HSE06 hybrid DFT run on AuCo2Si4 (#166), Li_{Au} defect, 1/4 substitution (remark: doubtful: it includes the strain energy of another functional's geometry) finished: substitution energy E_sub = 0.12 eV
HSE06 hybrid DFT run on InPd2Sb (#187), Si_{Sb} defect, 1/8 substitution finished: substitution energy E_sub = 0.51 eV
MS0 run on ZnLa4Mg (#123), Sn_{Mg} defect, 1/4 substitution (remark: doubtful: it includes the strain energy of another functional's geometry) finished: substitution energy E_sub = -1.32 eV
r2SCAN meta-GGA run on La3SnO3 (C2/m), Bi substituting for Sn, 1 in 4 finished: substitution energy E_sub = -0.88 eV
DFT (PBEsol) run on PdHfSi (#62), In_{Si} defect, 1/8 substitution finished: substitution energy E_sub = 2.34 eV
HSE06 hybrid DFT run on orthorhombic CaGeO3 perovskite, Sc_{Ca} defect, 1/8 substitution (remark: doubtful: it includes the strain energy of another functional's geometry) finished: substitution energy E_sub = 0.42 eV
r2SCAN meta-GGA run on LaYBi (I4/mmm), Zr substituting for La, 1 in 10 finished: substitution energy E_sub = 0.80 eV
r2SCAN+rVV10 run on Bi2O2Te (#139), Sn_{Bi} defect, 1/10 substitution (remark: doubtful: it includes the strain energy of another functional's geometry) finished: substitution energy E_sub = 0.21 eV
r2SCAN meta-GGA run on Cu2CaAs2 (#164), Si_{As} defect, 1/18 substitution finished: substitution energy E_sub = 1.06 eV
SOGGA run on ScYN2 (#25), Sb_{N} defect (site 6 of 8), 1/16 substitution finished: substitution energy E_sub = 7.50 eV
r2SCAN+rVV10 run on GaCuHf4C2 (#187), Zn_{Cu} defect, 1/4 substitution finished: substitution energy E_sub = -0.41 eV
HSE06 hybrid DFT run on InPt8Ca3 (#160), Sn_{In} defect, 1/4 substitution (remark: doubtful: it includes the strain energy of another functional's geometry) finished: substitution energy E_sub = 0.49 eV
vdW-DF2 run on AgYSSe (#4), As_{Se} defect, 1/8 substitution (remark: doubtful: it includes the strain energy of another functional's geometry) finished: substitution energy E_sub = 2.14 eV
mBEEF run on TaIr (I41/amd), Ti substituting for Ta, 1 in 18 (remark: doubtful: it includes the strain energy of another functional's geometry) finished: substitution energy E_sub = -0.66 eV
HSE06 hybrid DFT run on Mg2SnZnO4 (Pm), Al substituting for Sn, 1 in 4 (remark: doubtful: it includes the strain energy of another functional's geometry) finished: substitution energy E_sub = -3.74 eV
r2SCAN meta-GGA run on Al2Ag2STe3 (#5), Sb_{S} defect, 1/6 substitution finished: substitution energy E_sub = 2.34 eV